bare cubic TaN(100), distorted, O atom (bonded to C and Al, and to Ta of the surface) of intact adsorbed AlMe2(OiPr), coverage 0.65 per nm² | r²SCAN ΔSCF on r²SCAN+rVV10 geometries (remark: not checked against measurements; the thin slab distorts; the surface is metastable, as it has a lower form; the slab is probably too thin, so it may be 0.4 eV off) | core-level O 1s binding-energy shift (relative to O bonded to C and Al in gaseous AlMe2(OiPr), after adding the adsorbate-free surface's work function): -0.76 eV | initial-state part of the O 1s shift (relative to O bonded to C and Al in gaseous AlMe2(OiPr), after adding the adsorbate-free surface's work function): 1.37 eV | final-state (screening) part of the O 1s shift (relative to O bonded to C and Al in gaseous AlMe2(OiPr), after adding the adsorbate-free surface's work function): -2.13 eV
a-InGaZnO (In:Ga:Zn = 3:1:1), O atom (neighbours Ga at 1.98 Å (which has 4 O), In at 2.05 Å (4 O), In at 2.06 Å (5 O), Zn at 2.11 Å (4 O); 1.87 Å from the defect) at an O vacancy (charge +2; the missing O was bonded to 3 In and 1 Zn; nearest metals Zn at 2.1 Å, In at 2.3 Å, In at 2.4 Å, In at 2.6 Å and Ga at 3.8 Å) | HSE06 ΔSCF on r²SCAN geometries (remark: not checked against measurements; a learned potential made the glass; without the cell's charged background, about 0.2 eV higher per unit of positive charge) | ΔBE(O 1s) relative to the O mean in the defect-free film: 1.56 eV
4H-CSi, interstitial O adjacent to a native C interstitial, 4H polytype, charge -2, on the C site with 4 Si at 1.88 to 1.90 Å, atom: O with 1 C at 1.44 Å and 3 Si at 1.86 to 2.01 Å, part of the defect | PBEsol ΔSCF on r²SCAN geometries (remark: such values missed their lab check) | O 1s BE shift referenced to the oxygen-on-carbon defect with charge +2: -3.46 eV
hexagonal La2O3 in P-3m1, substitutional Cu on the La site, charge 0, atom: O with 3 La at 2.27 to 2.33 Å, 2.5 Å from the defect | HSE06 ΔSCF on r²SCAN geometries (remark: such values missed their lab check) | O 1s BE shift referenced to the same crystallographic site in the pristine host: -0.52 eV | O 1s core-level shift with respect to the site-averaged pristine bulk value: -0.38 eV